Simulation summary

With DFT-LDA, we obtain for Pd2Pt2GeSi3 [Pm] (remark: doubtful: it includes the strain energy of another functional's geometry) an excess enthalpy over a mechanical mixture of Pm Pt4GeSi3 and Pm Pd4GeSi3 of -9.265 meV atom⁻¹.